Within LAK on r²SCAN geometries, an O atom (bonded to 4 In; 3.10 Å from the defect) at an O vacancy holding one H (charge -1; as H on metal; the missing O was bonded to 3 In and 1 Zn; nearest metals In at 2.2 Å, In at 2.2 Å, Zn at 2.3 Å, In at 2.3 Å and In at 3.1 Å) in amorphous indium-zinc oxide (1:2 In:Zn) (remark: such values missed their lab check; a learned potential made the glass; it may ionize in a larger cell; metals trap two of the electrons, and in HSE06 such forms are almost never as stable as charge +1) is found to have a quadrupole coupling C_Q of ¹⁷O of 4.40 MHz.
An O atom (bonded to 3 In; 3.03 Å from the defect) at an O vacancy (charge +2; the missing O was bonded to 3 In and 1 Ga; nearest metals Ga at 2.3 Å, In at 2.6 Å, In at 2.6 Å, In at 2.6 Å and Zn at 2.7 Å) in amorphous In-Ga-Zn oxide (In:Ga:Zn = 4:1:1) was studied in LAK on r²SCAN geometries (remark: such values missed their lab check; a learned potential made the glass), where its quadrupole coupling C_Q of ¹⁷O equals 4.46 MHz.
Within r²SCAN, an O atom (bonded to 2 In and 1 Ga; 2.82 Å from the defect) at an O vacancy (charge 0; the missing O was bonded to 1 In and 2 Ga; nearest metals Ga at 1.6 Å, In at 1.7 Å, Ga at 2.2 Å, Zn at 2.9 Å and In at 3.1 Å) in a-InGaZnO (In:Ga:Zn = 2:3:1) (remark: such values missed their lab check; a learned potential made the glass) is found to have a quadrupole coupling C_Q of ¹⁷O of 5.90 MHz and a field-gradient asymmetry η of 0.51.
Within r²SCAN, an O atom (bonded to 4 In; 3.79 Å from the defect) at an O vacancy (charge 0; the missing O was bonded to 3 In and 1 Ga; nearest metals Ga at 1.7 Å, In at 1.9 Å, In at 2.4 Å, In at 2.9 Å and In at 3.5 Å) in amorphous In-Ga-Zn oxide (In:Ga:Zn = 10:1:1) (remark: such values missed their lab check; a learned potential made the glass) is found to have a quadrupole coupling C_Q of ¹⁷O of 3.23 MHz and a field-gradient asymmetry η of 0.84.
Within r²SCAN, an O atom (bonded to 3 Ga; 3.17 Å from the defect) at an O vacancy holding one H (charge -1; as H on metal; the missing O was bonded to 3 Ga; nearest metals Ga at 1.8 Å, Ga at 1.8 Å, Ga at 1.9 Å, Zn at 3.6 Å and Ga at 3.6 Å) in amorphous gallium-zinc oxide (5:1 Ga:Zn) (remark: such values missed their lab check; a learned potential made the glass; metals trap two of the electrons) is found to have a quadrupole coupling C_Q of ¹⁷O of 5.34 MHz and a field-gradient asymmetry η of 0.26.
Within r²SCAN, an O atom (neighbours Ga at 1.87 Å (which has 4 O), Ga at 2.05 Å (3 O), In at 2.23 Å (6 O), In at 2.23 Å (6 O); 3.35 Å from the defect) at an O vacancy holding one H (charge -1; as H on metal; the missing O was bonded to 2 Ga and 1 Zn; nearest metals Ga at 1.6 Å, Zn at 1.7 Å, Ga at 1.9 Å, Ga at 2.9 Å and Zn at 3.4 Å) in a-InGaZnO (In:Ga:Zn = 1:3:2) (remark: such values missed their lab check; a learned potential made the glass; it may ionize in a larger cell; metals trap two of the electrons, and in HSE06 such forms are almost never as stable as charge +1) is found to have a quadrupole coupling C_Q of ¹⁷O of -2.06 MHz and a field-gradient asymmetry η of 0.43.
An O atom (bonded to 1 In and 3 Zn; 4.00 Å from the defect) at interstitial H (charge -1; as H on metal; nearest metals Zn at 1.7 Å, In at 2.0 Å, Zn at 2.8 Å, In at 3.3 Å and Zn at 3.4 Å) in a-InGaZnO (In:Ga:Zn = 1:1:4) was studied in HSE06 on r²SCAN geometries (remark: such values missed their lab check; a learned potential made the glass; usually not the lowest form at this charge), where its quadrupole coupling C_Q of ¹⁷O equals -3.07 MHz.
Within LAK on r²SCAN geometries, an O atom (bonded to 1 In, 1 Ga and 1 Zn; 3.73 Å from the defect) at an O vacancy (charge 0; the missing O was bonded to 1 In and 2 Ga; nearest metals Ga at 1.8 Å, In at 1.8 Å, Ga at 2.6 Å, Ga at 3.3 Å and Ga at 3.3 Å) in a-InGaZnO (In:Ga:Zn = 1:4:1) (remark: such values missed their lab check; a learned potential made the glass) is found to have a quadrupole coupling C_Q of ¹⁷O of -3.64 MHz.
Within LAK on r²SCAN geometries, an O atom (bonded to 4 In; to 4 In and 1 Zn without the defect; 3.78 Å from the defect) at an O vacancy holding two H (charge +2; as one H on metal and a hydroxyl; the missing O was bonded to 1 In and 2 Zn; nearest metals Zn at 1.9 Å, Zn at 2.0 Å, In at 2.1 Å, In at 3.3 Å and Ga at 3.4 Å) in a-InGaZnO (In:Ga:Zn = 3:1:2) (remark: such values missed their lab check; a learned potential made the glass) is found to have a quadrupole coupling C_Q of ¹⁷O of -2.24 MHz.
An O atom (bonded to 1 Ga and 2 Zn; 3.10 Å from the defect) at an O vacancy (charge 0; the missing O was bonded to 2 Ga and 2 Zn; nearest metals Ga at 1.5 Å, Zn at 1.5 Å, Ga at 1.9 Å, Zn at 2.9 Å and Ga at 3.5 Å) in amorphous gallium-zinc oxide (1:2 Ga:Zn) was studied in LAK on r²SCAN geometries (remark: such values missed their lab check; a learned potential made the glass), where its quadrupole coupling C_Q of ¹⁷O equals 4.36 MHz.
Within LAK on r²SCAN geometries, an O atom (bonded to 3 In and 1 Zn; 2.95 Å from the defect) at an O vacancy with one H 2.0 Å away (charge -1; as H on metal; the missing O was bonded to 3 In and 1 Zn; the metals nearest to the vacant site are Zn at 1.5 Å, In at 2.0 Å, In at 2.3 Å, In at 2.8 Å and In at 3.0 Å) in amorphous indium-zinc oxide (1:1 In:Zn) (remark: such values missed their lab check; a learned potential made the glass; it may ionize in a larger cell; metals trap two of the electrons, and in HSE06 such forms are almost never as stable as charge +1) is found to have a quadrupole coupling C_Q of ¹⁷O of -1.01 MHz.
An O atom (bonded to 2 In and 1 Ga; 2.55 Å from the defect) at an O vacancy holding one H (charge -1; as H on metal; the missing O was bonded to 1 In and 2 Ga; nearest metals Ga at 1.8 Å, Ga at 2.0 Å, In at 2.4 Å, Ga at 2.8 Å and In at 3.1 Å) in amorphous indium-gallium oxide (2:1 In:Ga) was studied in HSE06 on r²SCAN geometries (remark: such values missed their lab check; a learned potential made the glass; it may ionize in a larger cell; metals trap two of the electrons, and in HSE06 such forms are almost never as stable as charge +1), where its quadrupole coupling C_Q of ¹⁷O equals 4.62 MHz.
An O atom (bonded to 3 In and 1 Zn; 3.05 Å from the defect) at an O vacancy holding one H (charge -1; as H on metal; the missing O was bonded to 3 In and 1 Zn; nearest metals Zn at 1.7 Å, In at 1.9 Å, In at 2.7 Å, Zn at 3.1 Å and In at 3.2 Å) in a-InGaZnO (In:Ga:Zn = 5:1:6) was studied in LAK on r²SCAN geometries (remark: such values missed their lab check; a learned potential made the glass; metals trap two of the electrons, and in HSE06 such forms are almost never as stable as charge +1; the sign means little, as η is near 1), where its quadrupole coupling C_Q of ¹⁷O equals -1.30 MHz.
Within r²SCAN, an O atom (bonded to 1 In and 4 Zn; to 1 In and 3 Zn without the defect; 2.89 Å from the defect) at interstitial H (charge -1; as H on metal; nearest metals Zn at 1.6 Å, In at 2.0 Å, Zn at 2.7 Å, Zn at 2.8 Å and Zn at 3.1 Å) in a-InGaZnO (In:Ga:Zn = 4:2:3) (remark: such values missed their lab check; a learned potential made the glass; usually not the lowest form at this charge; includes a lasting rearrangement of the glass) is found to have a quadrupole coupling C_Q of ¹⁷O of 1.00 MHz and a field-gradient asymmetry η of 0.89.
Within r²SCAN, an O atom (bonded to 1 Ga and 2 Zn; 3.35 Å from the defect) at interstitial H (charge -1; as H on metal; nearest metals Zn at 1.6 Å, Zn at 2.0 Å, Zn at 3.2 Å, Ga at 3.2 Å and Zn at 3.5 Å) in amorphous Ga-Zn oxide (Ga:Zn = 1:1) (remark: such values missed their lab check; a learned potential made the glass; usually not the lowest form at this charge; the sign means little, as η is near 1) is found to have a quadrupole coupling C_Q of ¹⁷O of -2.97 MHz and a field-gradient asymmetry η of 0.97.
An O atom (bonded to 1 In, 1 Ga and 1 Zn; 3.89 Å from the defect) at an O vacancy (charge 0; the missing O was bonded to 2 In and 2 Ga; nearest metals In at 1.9 Å, Ga at 2.1 Å, Ga at 2.2 Å, In at 2.4 Å and Zn at 2.9 Å) in a-InGaZnO (In:Ga:Zn = 2:1:2) was studied in r²SCAN (remark: such values missed their lab check; a learned potential made the glass; it may ionize in a larger cell), where its quadrupole coupling C_Q of ¹⁷O equals 5.74 MHz and its field-gradient asymmetry η equals 0.41.
Within HSE06 on r²SCAN geometries, an O atom (bonded to 3 In and 1 Zn; 2.85 Å from the defect) at an O vacancy holding one H (charge +1; as H on metal; the missing O was bonded to 3 In and 1 Zn; nearest metals In at 2.0 Å, Zn at 2.2 Å, In at 2.2 Å, In at 2.7 Å and Zn at 3.3 Å) in amorphous indium-zinc oxide (2:1 In:Zn) (remark: such values missed their lab check; a learned potential made the glass) is found to have a quadrupole coupling C_Q of ¹⁷O of -3.80 MHz.
Within LAK on r²SCAN geometries, an O atom (bonded to 3 Ga; 2.73 Å from the defect) at an O vacancy holding one H (charge -1; as H on metal; the missing O was bonded to 3 Ga; nearest metals Ga at 2.0 Å, Ga at 2.0 Å, Ga at 2.6 Å, Ga at 2.7 Å and Ga at 3.0 Å) in Ga<sub>2</sub>O<sub>3</sub> in the amorphous phase (remark: such values missed their lab check; a learned potential made the glass; metals trap two of the electrons) is found to have a quadrupole coupling C_Q of ¹⁷O of 5.09 MHz.
Within LAK on r²SCAN geometries, an O atom (bonded to 2 In and 1 Zn; to 3 In and 1 Zn without the defect; 3.27 Å from the defect) at interstitial H (charge -1; as a hydroxyl; nearest metals Zn at 2.4 Å, Zn at 2.5 Å, Ga at 2.5 Å, In at 2.8 Å and Ga at 3.0 Å) in a-InGaZnO (In:Ga:Zn = 2:1:3) (remark: such values missed their lab check; a learned potential made the glass; metals trap two of the electrons, and in HSE06 such forms are almost never as stable as charge +1; includes a lasting rearrangement of the glass) is found to have a quadrupole coupling C_Q of ¹⁷O of 3.69 MHz.
An O atom (bonded to 1 In and 2 Ga; 2.92 Å from the defect) at an O vacancy holding two H (charge 0; as two H on metals; the missing O was bonded to 1 In and 2 Ga; nearest metals Ga at 2.0 Å, Ga at 2.2 Å, In at 2.3 Å, Ga at 2.8 Å and Ga at 3.5 Å) in amorphous indium-gallium oxide (1:2 In:Ga) was studied in HSE06 on r²SCAN geometries (remark: such values missed their lab check; a learned potential made the glass), where its quadrupole coupling C_Q of ¹⁷O equals 5.79 MHz.
Within LAK on r²SCAN geometries, an O atom (bonded to 1 In and 3 Zn; 3.68 Å from the defect) at interstitial H (charge +1; as a hydroxyl; nearest metals Zn at 2.3 Å, Zn at 2.5 Å, In at 2.6 Å, In at 2.9 Å and Zn at 2.9 Å) in amorphous indium-zinc oxide (1:3 In:Zn) (remark: such values missed their lab check; a learned potential made the glass; includes a lasting rearrangement of the glass) is found to have a quadrupole coupling C_Q of ¹⁷O of 3.33 MHz.
An O atom (bonded to 1 In and 3 Zn; 3.66 Å from the defect) at an O vacancy with one H 3.5 Å away (charge -1; as H on metal; the missing O was bonded to 1 In and 3 Zn; the metals nearest to the vacant site are In at 1.6 Å, Zn at 1.9 Å, Zn at 2.6 Å, Zn at 2.6 Å and Zn at 3.0 Å) in amorphous indium-zinc oxide (1:5 In:Zn) was studied in LAK on r²SCAN geometries (remark: such values missed their lab check; a learned potential made the glass; metals trap two of the electrons, and in HSE06 such forms are almost never as stable as charge +1; includes a lasting rearrangement of the glass), where its quadrupole coupling C_Q of ¹⁷O equals 3.06 MHz.
An O atom (bonded to 2 In and 1 Ga; 2.99 Å from the defect) at an O vacancy holding one H (charge -1; as H on metal; the missing O was bonded to 3 In and 1 Ga; nearest metals In at 2.1 Å, In at 2.2 Å, Ga at 2.5 Å, In at 2.7 Å and In at 3.6 Å) in amorphous indium-gallium oxide (3:1 In:Ga) was studied in r²SCAN (remark: such values missed their lab check; a learned potential made the glass; it may ionize in a larger cell; metals trap two of the electrons, and in HSE06 such forms are almost never as stable as charge +1), where its quadrupole coupling C_Q of ¹⁷O equals 5.66 MHz and its field-gradient asymmetry η equals 0.11.
An O atom (bonded to 1 Ga and 3 Zn at 1.85 to 2.04 Å) in amorphous gallium-zinc oxide (1:5 Ga:Zn) (sample 5, generated by quenching, no defect introduced) was studied in LAK on r²SCAN geometries (remark: such values missed their lab check; a learned potential made the glass), where its quadrupole coupling C_Q of ¹⁷O equals -2.27 MHz.
An O atom (bonded to 1 In and 2 Ga at 1.83 to 2.12 Å) in a-InGaZnO (In:Ga:Zn = 3:2:1) (sample 6, generated by quenching, no defect introduced) was studied in r²SCAN with semicore states (remark: such values missed their lab check; a learned potential made the glass), where its quadrupole coupling C_Q of ¹⁷O equals 5.07 MHz.
An O atom (bonded to 3 Ga; 2.65 Å from the defect) at an O vacancy holding one H (charge -1; as H on metal; the missing O was bonded to 1 In, 1 Ga and 2 Zn; nearest metals Zn at 1.9 Å, Zn at 2.0 Å, Ga at 2.0 Å, In at 2.2 Å and Zn at 2.8 Å) in amorphous In-Ga-Zn oxide (In:Ga:Zn = 1:3:6) was studied in LAK on r²SCAN geometries (remark: such values missed their lab check; a learned potential made the glass; it may ionize in a larger cell; metals trap two of the electrons, and in HSE06 such forms are almost never as stable as charge +1), where its quadrupole coupling C_Q of ¹⁷O equals 4.52 MHz.
An O atom (bonded to 1 In and 2 Ga; to 1 In, 2 Ga and 1 Zn without the defect; 2.33 Å from the defect) at an O vacancy (charge 0; the missing O was bonded to 1 In and 2 Ga; nearest metals Ga at 1.4 Å, Ga at 1.5 Å, In at 3.3 Å, In at 3.4 Å and Ga at 3.5 Å) in amorphous In-Ga-Zn oxide (In:Ga:Zn = 1:2:1) was studied in LAK on r²SCAN geometries (remark: such values missed their lab check; a learned potential made the glass; includes a lasting rearrangement of the glass), where its quadrupole coupling C_Q of ¹⁷O equals -3.12 MHz.
Within LAK on r²SCAN geometries, an O atom (bonded to 3 Ga at 1.86 to 1.88 Å) in amorphous indium-gallium oxide (1:5 In:Ga) (sample 8, generated by quenching, no defect introduced) (remark: such values missed their lab check; a learned potential made the glass) is found to have a quadrupole coupling C_Q of ¹⁷O of 4.92 MHz.
An O atom (bonded to 2 In and 1 Ga; 3.82 Å from the defect) at interstitial H (charge -1; as H on metal; nearest metals Zn at 1.6 Å, In at 1.9 Å, In at 3.0 Å, In at 3.4 Å and In at 3.5 Å) in a-InGaZnO (In:Ga:Zn = 3:1:1) was studied in LAK on r²SCAN geometries (remark: such values missed their lab check; a learned potential made the glass; usually not the lowest form at this charge), where its quadrupole coupling C_Q of ¹⁷O equals 4.44 MHz.
Within HSE06 on r²SCAN geometries, an O atom (bonded to 3 In; 3.33 Å from the defect) at two interstitial H from a split H2 (charge 0; as one H on metal and a hydroxyl; the metals nearest to either H are In at 1.7 Å, Zn at 2.5 Å, Ga at 2.6 Å, In at 2.6 Å and Ga at 3.0 Å) in amorphous In-Ga-Zn oxide (In:Ga:Zn = 2:1:1) (remark: such values missed their lab check; a learned potential made the glass; the structure isn't a minimum in HSE06) is found to have a quadrupole coupling C_Q of ¹⁷O of 5.47 MHz.